Calculated properties

Within r2SCAN+rVV10, an O atom (in C4H11O2Si; bonded to H and Si; accepting an H bond from O, donating an H bond to O) of the adsorbed product of the step O-Si(nPr)(OMe)2* + H2O → O-Si(nPr)(OH)(OMe)* + MeOH (earlier: Si(nPr)(OMe)3 binds at O-H and loses OMe as MeOH) on amorphous SiO2 with 4.1 OH per nm² (coverage 0.69 per nm²) (remark: one small patch, and a learned potential made the glass; the surface is metastable, as it has a lower form; the product may have lower forms) is found to have an oxygen–hydrogen bond length of 0.98 Å, an oxygen–silicon bond length of 1.65 Å, a H···A distance as acceptor A in O–H···A of 1.71 Å, a d(H···O) of the donated H-bond of 1.83 Å and a height above the topmost non-hydrogen atom of the adsorbate-free surface of 0.4 Å.